formula & symmetry & functional & result \\
\hline
lithium tantalum oxide Li5TaO5 & #12 & HSE & theoretical E_gap 5.40 eV \\
rubidium lutetium manganese selenide RbLuMnSe3 & #63 & r2SCAN+rVV10 & mean atoms-in-molecules (AIM) charge on Rb 0.82 e; mean atoms-in-molecules (AIM) charge on Lu 1.91 e; mean atoms-in-molecules (AIM) charge on Mn 1.02 e; mean atoms-in-molecules (AIM) charge on Se -1.25 e \\
yttrium indium germanide Y2InGe & #11 & r²SCAN & mean atoms-in-molecules (AIM) charge on Y 1.56 e; mean atoms-in-molecules (AIM) charge on In -1.33 e; mean atoms-in-molecules (AIM) charge on Ge -1.78 e \\
Nb-Mo-Ir compound Nb3Mo2Ir & #65 & r²SCAN & mean atoms-in-molecules (AIM) charge on Nb 0.90 e; mean atoms-in-molecules (AIM) charge on Mo -0.49 e; mean atoms-in-molecules (AIM) charge on Ir -1.71 e \\
nickel neptunium chloride NiNpCl6 & #162 & HSE & theoretical min. direct gap 3.42 eV \\
Ti-Nb-Sn compound Ti3NbSn2 & #65 & r²SCAN & net spin moment 0.14 μB/atom \\
strontium technetium oxide Sr4Tc3O10 & #139 & r²SCAN & volume 13.1 Å³/atom \\
ordered Sr0.8Ca0.2O & #87 & r²SCAN & bulk elastic modulus 97 GPa \\
Ag4CdGe2S7 & #9 & r²SCAN & effective mass of electrons at an angle of 31° to the normal of the (100) plane 0.16 mₑ; electron effective mass along a direction 31° from [001] 0.20 mₑ; electron effective mass along [010] 0.21 mₑ \\
tantalum vanadium platinum nitride TaV2PtN & #123 & r²SCAN & shear modulus G 139 GPa; modulus of elasticity in tension 349 GPa; Poisson's ratio σ 0.26; density 12.3 g/cm3; bulk modulus under hydrostatic loading 241 GPa; elastic anisotropy index Aᵁ 0.15 \\
Rb3BeCl5 & I4/mcm & r2SCAN+rVV10 & volume 27.8 Å³/atom \\
V-Mo-Cr compound V5Mo4Cr & #123 & r²SCAN & net spin moment 0.03 μB/atom \\
Sc-Pd-Bi compound Sc3Pd12Bi & #123 & r²SCAN & real part of the relative permittivity at 633 nm 13; imaginary part of the dielectric constant at a wavelength of 633 nm 25 \\
Pa2OBr8 & #71 & r2SCAN+rVV10 & NN Pa–O separation 2.06 angstrom; NN Pa–Br separation 2.66 angstrom \\
Mn2Pd3Pt & Cmmm & r²SCAN & Bader volume averaged over Mn sites 11.1 Å³; Bader volume averaged over Pd sites 16.3 Å³; Bader volume averaged over Pt sites 18.2 Å³ \\
Ir-Zn compound IrZn & #12 & r²SCAN & interband ε2 averaged over 800–2500 nm 29 \\